First-principles data

HSE06@PBE predicts that GaAl₃B₂N₆ (space group P3m1) (under an applied pressure of 8 GPa) has a calculated minimum vertical band gap of 5.261 eV.
B3LYP predicts that MgSnS₂ (space group P6̄m2) has a calculated minimum vertical band gap of 0.909 eV.
PBE0@PBE predicts that CaPbHf2O6 (space group Amm2) has a calculated minimum vertical band gap of 5.183 eV.
HSE06@PBE predicts that In3Ga3S2Se4 (space group Cm) (-3% uniaxial strain along [100], other dimensions held) has a calculated minimum vertical band gap of 1.279 eV.
GW (G0W0@PBE) gives GeTiO₃ (space group Amm2) a calculated minimum vertical band gap of 4.204 eV.
LDA predicts that YGe₂SbTe₅ (space group P3m1) (under an applied pressure of 4 GPa) has a calculated minimum vertical band gap of 0.343 eV.
LAK predicts that NaBiTe₂ (space group R3̄m) has a calculated minimum vertical band gap of 1.790 eV.
HSE06@PBE gives CdZnW2O8 (space group P2) (+3% uniaxial strain along [010], other dimensions held) a calculated minimum vertical band gap of 4.772 eV.
PBEsol gives CuGaCl4 (space group Cmmm) (at 6 GPa) a calculated minimum vertical band gap of 0.437 eV.
LDA predicts that WMoS₄ (space group P6̄m2) has a calculated minimum vertical band gap of 1.538 eV. In the lab, Mo0.5W0.5S2 (alloy, P63/mmc) shows a smallest direct gap of 1.86 eV (300 K, A exciton transition energy, exciton binding not added).
PBE predicts that Pb2HfZrO6 (space group P4/mmm) (at 5 GPa) has a calculated minimum vertical band gap of 2.459 eV.
PBE gives Cd5ZnSSe5 (space group Cm) (+2.4% uniaxial strain along [010], other dimensions held) a calculated minimum vertical band gap of 0.542 eV.
HSE06 gives ZnSnO₂ (space group P4mm) a calculated minimum vertical band gap of 2.565 eV.
PBE+rVV10L predicts that Mo₄SSe₅Te₂ (space group Pm) (uniaxial strain ε = -1.5% along [010]) has a calculated minimum vertical band gap of 0.962 eV.
PBE gives Mg2SnSiAs4 (space group I-4) (-1% biaxial strain in the (110) plane) a calculated minimum vertical band gap of 1.196 eV.
r²SCAN predicts that Cs₂SnBr₃I₃ (space group Fmm2) (-2.4% (100) biaxial strain) has a calculated minimum vertical band gap of 0.860 eV. When unstrained Cs2SnBr3I3 (cubic, Fm-3m) is measured, the band gap is 1.43 eV.